First-principles data

Q: What does r2SCAN+rVV10 give for the rubidium barium molybdenum oxide Rb2BaMo2O8 (#166)?
A: The formation energy is -2.54 eV/atom.